{"compound": "the gas-phase ion-pair formation e⁻ + Zr(NCO)4 → Zr(NCO)3⁺ + NCO⁻ + e⁻", "method": "B2GP-PLYP-D3(BJ)//ωB97X-D3(BJ)", "remark": "not checked against measurements", "thermochemical reaction threshold ΔE(0 K) [eV]": 8.96}
{"compound": "the gas-phase dissociative ionization e⁻ + VCl → V⁺ + Cl + 2 e⁻", "method": "B2GP-PLYP-D3(BJ)//ωB97X-D3(BJ)", "remark": "not checked against measurements", "thermochemical reaction threshold ΔE(0 K) [eV]": 10.86}
{"compound": "GaHF + F⁺ + 2e⁻ channel in the electron ionization of gas-phase GaHF₂", "method": "CCSD(T)//ωB97X-D3(BJ)", "remark": "not checked against measurements", "thermochemical reaction threshold ΔE(0 K) [eV]": 22.87}
{"compound": "gas-phase ion-pair formation e⁻ + InMe3(PH3) → InMe2(PH3)⁺ + CH3⁻ + e⁻", "method": "r2SCAN-D4//ωB97X-D3(BJ)", "remark": "not checked against measurements", "thermochemical reaction threshold ΔE(0 K) [eV]": 7.92}
{"compound": "gas-phase ion-pair formation e⁻ + ZrF(NMe2)2 → Zr(NMe2)2⁺ + F⁻ + e⁻", "method": "r2SCAN-D4//ωB97X-D3(BJ)", "remark": "not checked against measurements", "thermochemical reaction threshold ΔE(0 K) [eV]": 9.09}
{"compound": "dissociative electron ionisation of an isolated GeF₂Br₂ molecule into GeFBr₂⁺, atomic fluorine and 2 outgoing electrons", "method": "B2GP-PLYP-D3(BJ)//ωB97X-D3(BJ)", "remark": "not checked against measurements", "thermochemical reaction threshold ΔE(0 K) [eV]": 13.56}
{"compound": "the gas-phase dissociative electron attachment e⁻ + ZnH(CF3) → ZnH + CF3⁻", "method": "B2GP-PLYP-D3(BJ)//ωB97X-D3(BJ)", "remark": "not checked against measurements", "thermochemical reaction threshold ΔE(0 K) [eV]": 1.44}
{"compound": "the gas-phase dissociative ionization e⁻ + CuCl(NH2) → CuCl + NH2⁺ + 2 e⁻", "method": "B2GP-PLYP-D3(BJ)//ωB97X-D3(BJ)", "remark": "not checked against measurements; the double hybrid and the other functionals disagree", "thermochemical reaction threshold ΔE(0 K) [eV]": 12.58}
{"compound": "gas-phase dissociative electron attachment e⁻ + Hf(SiMe3)Cl3 → HfCl3 + SiMe3⁻", "method": "ωB97M-V//ωB97X-D3(BJ)", "remark": "not checked against measurements", "thermochemical reaction threshold ΔE(0 K) [eV]": 1.83}
{"compound": "H⁻ production by DEA to gas-phase C₃H₆ with CH₃CHCH as the neutral fragment", "system": "parent molecule: propene", "method": "CCSD(T)//ωB97X-D3(BJ)", "remark": "not checked against measurements", "thermochemical reaction threshold ΔE(0 K) [eV]": 4.01}
{"compound": "gas-phase dissociative ionization e⁻ + GaMe3(NH3) → GaMe2(NH3)⁺ + CH3 + 2 e⁻", "method": "r2SCAN-D4//ωB97X-D3(BJ)", "remark": "not checked against measurements", "thermochemical reaction threshold ΔE(0 K) [eV]": 8.06}
{"compound": "the gas-phase dissociative electron attachment e⁻ + CuCp(PF3) → Cu(PF3) + Cp⁻", "method": "r2SCAN-D4//ωB97X-D3(BJ)", "remark": "not checked against measurements", "thermochemical reaction threshold ΔE(0 K) [eV]": 2.24}
{"compound": "O⁺ + Ti + 2e⁻ channel in the electron ionization of gas-phase TiO", "method": "CCSD(T)//ωB97X-D3(BJ)", "remark": "not checked against measurements; some of this molecule's thresholds have a large triples correction; a ground state's spin is unsure", "thermochemical reaction threshold ΔE(0 K) [eV]": 20.32}
{"compound": "polar dissociation of an isolated CH₂FCH=CH₂ molecule to CHFCHCH₂⁺ and H⁻ by electron impact", "system": "parent molecule: 3-fluoropropene", "method": "ωB97M-V//ωB97X-D3(BJ)", "remark": "not checked against measurements", "thermochemical reaction threshold ΔE(0 K) [eV]": 10.56}
{"compound": "dissociative attachment process e + MoO₂ClBr → O + MoOClBr⁻ in the gas phase", "method": "PBE0-D3(BJ)//ωB97X-D3(BJ)", "remark": "not checked against measurements", "thermochemical reaction threshold ΔE(0 K) [eV]": 3.84}
{"compound": "electron-induced heterolytic cleavage AlFBr → AlF⁺ + Br⁻ in the gas phase", "method": "PBE0-D3(BJ)//ωB97X-D3(BJ)", "remark": "not checked against measurements", "thermochemical reaction threshold ΔE(0 K) [eV]": 8.69}